* Rh₃Sn₂Si (P1): DFT-r2SCAN rigidity modulus 58 GPa, modulus of elasticity 151 GPa
* Th₅Ge₄As (I4/m): r2SCAN+rVV10 E_f -1.06 eV atom⁻¹